When In2O3(110) (bixbyite type) with a CuZn(110) overlayer is calculated with r²SCAN+rVV10 (remark: this method failed a lab check: a work of adhesion's change between two substrates), the work of separation is 1.57 J/m², the work of adhesion (at most twice the metal's surface energy) is 1.57 J/m² and the contact angle is 92 degrees.

We ran r²SCAN+rVV10 on Ni(001) on Hf-ended SrHfO3(101) (orthorhombic perovskite structure) and found that its spacing is 2.02 Å.

We ran r²SCAN+rVV10 on monoclinic ZrO2(110) grown on fcc Au(100) (remark: an idealized interface; this method failed its lab check) and found that its inverse interface capacitance with frozen ions is 1.3 m²/F and its added equivalent oxide thickness with frozen ions is 0.5 Å.

When cubic LaS(100) grown on fcc Pt(100) is calculated with r²SCAN+rVV10, the work of separation is 3.18 J/m², the shortest distance across is 2.67 Å and the contact potential is -3.76 eV.

When tetragonal SmSF(001) grown on tetragonal Ca4Sb2O(001) is calculated with r²SCAN+rVV10, the work of separation is 0.42 J/m², the shortest distance across is 2.87 Å and the interface dipole is 0.88 eV.

We ran r²SCAN with hybrid band edges on the GaN/Al0.8Sn0.2O1.37N0.15 interface (remark: a learned potential made the glass) and found that its hole barrier is 0.832 eV.

We ran r²SCAN+rVV10 with HSE06 band edges on the rhombohedral LaAlO3(10-14)/tetragonal BaSrTi2O6(100) [perovskite (110)] heterojunction and found that its valence offset (film less substrate) is -0.18 eV and its conduction offset (film less substrate) is 1.76 eV.

When cubic GaP(110) grown on tetragonal SnO2(110) is calculated with r²SCAN+rVV10, the work of separation is 1.51 J/m², the shortest distance across is 1.67 Å and the interface dipole is -0.86 eV.

When tetragonal MnIr(110) grown on hexagonal YCuO2(10-10) is calculated with r²SCAN+rVV10 (remark: this method failed a lab check: work of separation), the work of separation is 1.99 J/m².

When trigonal HfS2(0001) grown on rhombohedral Bi2Te2S(0001) is calculated with r²SCAN+rVV10, the work of separation is 0.24 J/m², the shortest distance across is 3.58 Å and the interface dipole is 0.11 eV.

When the α-Pt2Si(100)/tetragonal Ba2ZnN2(001) interface is calculated with r²SCAN+rVV10 with HSE06 band edges (remark: this method failed a lab check: a barrier's change between two metals on one substrate), the electron barrier is 0.97 eV and the hole barrier is 0.21 eV.

When tetragonal LaOF(101) grown on 1L-InSe is calculated with r²SCAN+rVV10 (remark: this method missed its lab check), the static permittivity of the film's bulk crystal along the normal is 13.5 and the electronic permittivity of the film's bulk crystal along the normal is 3.42.